DFT results

compound & system & functional & shortest Au-Au distance within the cluster [Å] & shortest distance to a surface Ni atom [Å] & net Bader charge on the cluster [e] & net Hirshfeld spin moment on the cluster [μB] & adhesion energy against the free cluster frozen in this shape (positive if bound) [eV] \\
\hline
a 3-atom Au cluster on bare NiAl(110) & lowest heaped or upright form & r²SCAN+rVV10 & 2.62 & 2.54 & -1.58 & 0.0 & 6.60 \\